Calculated properties

[r2SCAN] Gd(OH)2Cl in P21/m: EFG tensor eigenvalue V_zz for Gd = 15.6 ×10²¹ V/m², η_Q(Gd) = 0.06, absolute value of eQV_zz/h at the gadolinium nucleus = 480 MHz, highest pure quadrupole resonance frequency of gadolinium = 240 MHz, EFG tensor eigenvalue V_zz for Cl = -3.48 ×10²¹ V/m², η_Q(Cl) = 0.78